Computed values

| formula | space group | case | theory | remark | result |
|---|---|---|---|---|---|
| Tl3PBr6 | Fm-3m | on the lattice of Cs3PBr6 | B3LYP | - | computed direct gap E_g,dir 2.497 eV |
| ScTaO4 | Cmc21 | - | r2SCAN | doubtful | hole effective mass m_h* harmonically averaged over directions 1.906 m_0 |
| HfZr3Ti2N6 | P-3m1 | uniaxially strained by +1% along [11-20] | PBEsol | - | average lateral strain -0.259 % |
| Sc6Al2CN | Fm-3m | - | PET-OMat-S (machine-learned potential) | - | minimum optical phonon frequency ω_min at the Γ point (imaginary modes negative) 109.2 cm^-1 |
| V4SSeTe6 | P3m1 | - | rev-vdW-DF2 | - | crystal density 6.351 g/cc; avg. NN distance r_NN 2.611 Å; a 3.493 Å; c-axis lattice parameter 26.73 Å; average distance from the V site to its 6 nearest neighbors 2.636 Å |
| GaP | P-6m2 | - | PBEsol | - | density of states within about 0.2 eV of the Fermi energy 0.382 states/eV per atom; Fermi velocity averaged over the Fermi surface 10.73 10⁵ m/s; energy relative to wurtzite 438.8 meV/atom |
| Ba3ZrTi2O9 | P4/mmm | - | HSE06 | - | computed band gap 3.3 eV |
| NaBaCeSbO6 | F-43m | - | r²SCANh | - | computed direct gap E_g,dir 3.424 eV |